DFT results

C31H19N3 [Cc], -1.5% biaxial strain in the (001) plane, other dimensions held | r2SCAN+D3(BJ) (remark: doubtful: the cell isn't fully relaxed) | hole mass (harmonic mean over directions) 3.806 m_e | mean in-plane stress, positive in tension -0.550 GPa
stannite-type CuMn₂InSe₄ [I4̄2m, #121], +0.5% uniaxial strain along [110] | r2SCAN+rVV10 | hole mass (harmonic mean over directions) 0.733 m_e | largest spin moment on one atom 4.332 μB | energy relative to the unstrained cell 0.098 meV/atom | uniaxial stress, positive in tension 0.257 GPa
orthorhombic Cu₂Bi₂ZrO₄SeS [Cmcm, #63] | DFT-r2SCAN (remark: doubtful) | hole mass (harmonic mean over directions) 0.800 m_e
Pb2NiF6 [P-3m1] | DFT-HSE06 | hole mass (harmonic mean over directions) 3.816 m_e | largest spin moment on one atom 1.786 μB
Rb3SbSeTe3 [R3m] | DFT-r2SCAN | hole mass (harmonic mean over directions) 1.091 m_e | elastic constant C11 15.80 GPa | elastic constant C12 8.90 GPa | elastic constant C13 7.84 GPa | elastic constant C33 22.22 GPa
rhombohedral nickel(II) oxide (NiO) [R3̄m, #166], +1.5% uniaxial strain along [1-100], other dimensions held | DFT-r2SCAN (remark: doubtful) | hole mass (harmonic mean over directions) 1.095 m_e; vs measured: unstrained NiO (rocksalt, Fm-3m): hole mass 6 m_e
okayamalite (Ca₂B₂SiO₇) | GLLB-SC (remark: doubtful) | hole mass (harmonic mean over directions) 3.897 m_e
orthorhombic CaZn₂O₃ [Pmmn, #59] | DFT-PBEsol (remark: doubtful) | hole mass (harmonic mean over directions) 1.276 m_e
monoclinic C₁₀H₁₀F₆IN₂P [C2/m, #12], -1% biaxial strain in the (100) plane | rVV10 (remark: doubtful) | hole mass (harmonic mean over directions) 1.647 m_e
MgZn4S4Te [I-4m2] | MS2 | hole mass (harmonic mean over directions) 0.486 m_e
Rb3SeO4F [I4/mcm] | DFT-PBEsol (remark: doubtful) | hole mass (harmonic mean over directions) 3.536 m_e
monoclinic Cd₅ZnS₂Te₄ [Cm, #8], -1.5% biaxial strain in the (001) plane | DFT-r2SCAN | hole mass (harmonic mean over directions) 0.249 m_e | energy relative to the unstrained cell 3.930 meV/atom | mean in-plane stress, positive in tension -1.264 GPa
triclinic C₄H₂₀B₄Cl₂P₂O₆ [P1̄, #2] | r2SCAN+D3(BJ) (remark: doubtful) | hole mass (harmonic mean over directions) 4.053 m_e
monoclinic C₂H₈N₂ [P2₁/c, #14], at 2 GPa | HSE06+D3 (remark: doubtful) | hole mass (harmonic mean over directions) 1.093 m_e
Zn5STe4 [Imm2] | DFT-PBEsol | hole mass (harmonic mean over directions) 0.357 m_e | shear modulus (Hill average) 25.52 GPa | Young's modulus (Hill average) 66.18 GPa | Poisson's ratio (Hill average) 0.297 | longitudinal speed of sound in a polycrystal 3.987 km/s
orthorhombic Mg₂Hg₃SeSTe₃ [C222₁, #20], on the lattice of Mg2Cd3SeSTe3 | r2SCAN+D4 | hole mass (harmonic mean over directions) 0.237 m_e
rhombohedral TiPt₂S₆ [R3̄, #148], at 3 GPa | rev-vdW-DF2 (remark: doubtful: the gap is so narrow that the bands may be inverted) | hole mass (harmonic mean over directions) 0.447 m_e
monoclinic C₆HCl₂N₃O₆ [C2, #5], at 1.5 GPa | rVV10 (remark: doubtful) | hole mass (harmonic mean over directions) 4.356 m_e
cubic cesium silver bismuth bromide (Cs₂AgBiBr₆) [Fm3̄m, #225] | r2SCAN+D3(BJ) | hole mass (harmonic mean over directions) 0.375 m_e
CO2 [Pnma] | rVV10 | hole mass (harmonic mean over directions) 3.618 m_e
orthorhombic KMg₃CdP₃ [Pmm2, #25] | mBEEF (remark: doubtful) | hole mass (harmonic mean over directions) 0.730 m_e
chalcopyrite cadmium silicon arsenide, -2.25% biaxial strain in the (100) plane, other dimensions held | vdW-DF2 | hole mass (harmonic mean over directions) 0.125 m_e
scheelite-type barium tungstate [I4₁/a, #88], +4.5% shear strain between [001] and [110] | DFT-PBEsol (remark: doubtful) | hole mass (harmonic mean over directions) 2.847 m_e
orthorhombic BaLuAgS₃ [Cmcm, #63], -1% biaxial strain in the (001) plane | DFT-PBEsol | hole mass (harmonic mean over directions) 0.515 m_e
Hf3ZrO8 [I-42m] | DFT-r2SCAN (remark: doubtful) | hole mass (harmonic mean over directions) 1.278 m_e
tetragonal Pb₂Cu₂ZnO₂S₂ [I4/mmm, #139] | HLE17 | hole mass (harmonic mean over directions) 0.880 m_e
monoclinic thallium pentasulfide (Tl₂S₅) [C2/m, #12] | DFT-r2SCAN | hole mass (harmonic mean over directions) 0.347 m_e
monoclinic Rb₂BaCd₂S₄ [C2/m, #12], on the lattice of Cs2BaCd2S4 | DFT-r2SCAN (remark: doubtful) | hole mass (harmonic mean over directions) 1.320 m_e
PbHg3S2Se2 [Fmm2] | HLE16 | hole mass (harmonic mean over directions) 1.443 m_e
monoclinic C₂H₁₂Tl₂N₂ [P2₁/c, #14] | r2SCAN+D3(BJ) | hole mass (harmonic mean over directions) 1.687 m_e
2H delafossite silver aluminate, +6.75% shear strain between [0001] and [11-20] | SOGGA11 (remark: doubtful) | hole mass (harmonic mean over directions) 4.348 m_e
In3Ga5Se5S3 [P3m1], +1.5% biaxial strain in the (0001) plane, other dimensions held | rev-vdW-DF2 | hole mass (harmonic mean over directions) 0.180 m_e | energy relative to the unstrained cell 3.336 meV/atom | mean in-plane stress, positive in tension 1.486 GPa